Compound & Space group & System & Method & Remark & Result & expt. \\
\hline
cubic lithium iodide & Fm-3m & (110) slab, 6.3 Å slab & LDA & - & electron affinity 2.6 eV & LiI (Fm-3m): electron affinity = 1.4 eV \\
pseudobrookite magnesium dititanate & - & Ir on the Ti site (Ir_Ti), 1 out of 12 & r²SCAN & - & energy of substitution 8.8 eV & - \\
tetragonal FeCo5Ga2 & I4/mmm & Al on the Ga site (Al_Ga), 1 out of 8 & r²SCAN & - & a 4.036 Å; lattice parameter c 11.36 Å; average bond length at the dopant site (8 nearest neighbors) 2.506 Å; change in cell volume per atom -0.174 % & - \\
monoclinic ScTi7Mo2Al6 & C2 & - & GGA-PBEsol & doubtful: the average over energy may be far from the value at the Fermi level itself, and can even change the other way & N(E) within ~0.4 eV of EF 0.751 states/eV per atom & - \\
Cs2Li2ZrSe4 & C222 & neutral Cs vacancy, 36-atom cell & GAM & - & theoretical max. energy gap near EF 2.578 eV; theoretical HOMO-LUMO energy gap ΔEHL 0.000 eV & - \\
tetragonal Y2MnAsO8 & I-4m2 & (100) slab, 3.5 Å slab & HSE06 & - & maximum site-projected spin moment 1.633 μ_B & - \\
monoclinic Sb2SeTe2 & C2/m & - & LAK & doubtful: it includes the strain energy of another functional's geometry & formation energy from the elements 0.0 eV per atom & - \\
tetragonal Ni4Cu3Zn & I4/mmm & - & GGA-PBEsol & - & c44 142.8 GPa; Hill-averaged Poisson ratio 0.360; longitudinal wave speed cL in a polycrystal 5.400 km s⁻¹; transverse elastic wave velocity in the polycrystal 2.523 km s⁻¹; Debye temperature derived from elastic moduli 380.8 K & - \\
Sc4PtNi3 & R-3m & (11-20) surface, 11.2 Å film & HSE12s & doubtful: it includes the strain energy of another functional's geometry & γ_surf 1.4 J m-2 & - \\
SnGe10Si & Cm & neutral Ge vacancy (site 5 of 10), 36-atom cell & HSE06 & - & theoretical HOMO-LUMO energy gap ΔEHL 0.000 eV & - \\
tetragonal LaNiN & P4_2/mmc & Pd on the Ni site (Pd_Ni), 25% Pd-doped & N12-SX & - & N(E) within ~0.4 eV of EF 0.148 states/eV per atom & - \\
ScTiNi & P-62m & - & SevenNet-0 (machine-learned potential) & - & c44 18.25 GPa; Hill-averaged Poisson ratio 0.436; longitudinal wave speed cL in a polycrystal 5.087 km s⁻¹; transverse elastic wave velocity in the polycrystal 1.718 km s⁻¹; Debye temperature derived from elastic moduli 226.9 K & - \\
orthorhombic CdHgS2 & Pmc2_1 & (010) slab, 7.2 Å slab & r2SCAN+rVV10 & - & ionisation energy 6.1 eV & - \\
tetragonal BeCdO2 & I-42d & (110) slab, 9.8 Å slab & LDA & - & electron affinity 4.6 eV & - \\
monoclinic MgZn2 & C2/c & - & r²SCAN & - & a 8.474 Å; b lattice parameter 4.743 Å; lattice parameter c 5.761 Å; density ρ 5.282 g/cm^3; mean nearest-neighbor separation 2.721 Å; β angle of the conventional unit cell 122.6 degrees & MgZn2 (η', distorted Ni2In (B8_2) type, P21/m): density = 4.34 g/cm³ (density from lattice constants, precipitate in Al-Zn-Mg alloy, electron diffraction) \\
Hf3RuPd2 & - & (110) surface slab, film thickness ~9 Å & r²SCAN & - & N(E) within ~0.2 eV of EF 0.680 states/eV per atom & - \\
orthorhombic K2NaInSb2 & Cmce & neutral Sb vacancy defect (Vac_Sb) (9-fold site), supercell of 24 atoms & r²SCAN & - & total spin magnetic moment of the cell 1 μ_B; maximum site-projected spin moment 0.101 μ_B & - \\
rhombohedral Sr2PdZn & R3m & neutral Zn-on-Pd antisite (Zn_Pd), supercell of 28 atoms & vdW-DF2 & - & N(E) within ~0.4 eV of EF 0.673 states/eV per atom & - \\
Mo2S2SeTe & C2/m & sheet, 3 layers & r2SCAN+D3(BJ) & - & energy of cleavage 0.5 J m-2 & - \\
CrB-type yttrium monosilicide & - & Lu on the Y site (Lu_Y), 1 out of 16 & BLYP & - & N(E) within ~0.4 eV of EF 0.568 states/eV per atom & - \\
YIrZn & P31m & neutral Y interstitial, 27-atom cell & r2SCAN+SOC & doubtful: a label or description may not fit the structure that was computed & N(E) within ~0.4 eV of EF 0.506 states/eV per atom & - \\
rhombohedral Cd4SSe2Te & R3m & neutral S-on-Se antisite (S_Se) (site 1 of 2), supercell of 32 atoms & N12-SX & - & theoretical max. energy gap near EF 0.833 eV; theoretical HOMO-LUMO energy gap ΔEHL 0.833 eV & - \\
CaCuP2 & Cmcm & (100) surface, 10.2 Å film & MACE-MPA-0 (machine-learned potential) & - & γ_surf 0.6 J m-2 & - \\
Ga6Te4SeS & - & nanosheet & r2SCAN+D4 & doubtful & ionisation energy 5.6 eV & - \\
hexagonal Sc2TiZn6 & P6/mmm & (10-10) slab, 6.4 Å slab & GGA-PBEsol & - & N(E) within ~0.2 eV of EF 1.104 states/eV per atom; maximum site-projected spin moment 0.000 μ_B & - \\
CoCu6Al3 & P3m1 & Li substituting for Cu (site 5 of 6), 16.7% Li & r²SCAN & - & N(E) within ~0.4 eV of EF 0.323 states/eV per atom; degree of spin polarisation around EF -16.99 %; total spin magnetic moment of the cell 1.373 μ_B; maximum site-projected spin moment 1.478 μ_B & - \\
InGaAl2P4 & P2221 & Si substituting for P (next to 4 Al), 1 in 16 & DD-r2SCANH & - & theoretical max. energy gap near EF 1.564 eV; theoretical HOMO-LUMO energy gap ΔEHL 0.000 eV; maximum site-projected spin moment 0.233 μ_B & - \\
Ta5Mo & C2/m & (100) surface, 4.9 Å film & HSE06 & doubtful & E_vac − EF 3.7 eV & - \\
CaBi & P4/mmm & (110) surface, 7.9 Å film & PET-MAD-S 1.6 (machine-learned potential) & - & γ_surf 0.5 J m-2 & - \\
tetragonal VRu2Si & P4/mmm & Ti on the vanadium site (Ti_V), 1 out of 8 & GGA-PBEsol & doubtful & a 4.148 Å; lattice parameter c 2.955 Å; average bond length at the dopant site (8 nearest neighbors) 2.557 Å; change in cell volume per atom 0.491 % & - \\
Ca2LaN2 & R-3m & neutral Ca vacancy, 35-atom cell & rVV10 & - & N(E) within ~0.4 eV of EF 0.218 states/eV per atom & - \\
tetragonal cadmium diarsenide & I4_122 & Ni on the As site (Ni_As), 1 out of 16 & SOGGA & - & theoretical HOMO-LUMO energy gap ΔEHL 0.000 eV & - \\